Simulation summary

compound & space group & theory & electronic permittivity by r2SCAN \\
\hline
InGaSe$_{2}$S & Cmc2$_{1}$, #36 & r2SCAN meta-GGA & 7.23 \\
Cs$_{4}$GaAlBi$_{4}$ & Pnma, #62 & r2SCAN meta-GGA & 7.49 \\